{"compound": "GaB3N2P2", "system": "sheet, +2% uniaxial strain in its plane, at right angles to a shortest lattice vector, other dimensions held", "method": "r²SCAN", "energy relative to the unstrained structure [meV per atom]": 4.877, "uniaxial stress as force per unit width (positive for tension) [N/m]": 3.922}